{"compound": "α-cristobalite SiO2(101) surface with 4.9 single silanol groups per nm²", "system": "band of the bend of OH bonded to Hf and Si (one mode per cell) at the reacting site before the step O-HfI3* + H2S → O-HfI2(SH)* + HI (earlier: HfI4 binds at O-H and loses I as HI), 1.6 nm² surface cell", "method": "PBEsol", "remark": "such values missed their lab check in r2SCAN+rVV10", "ν̃_harm [cm-1]": 1166}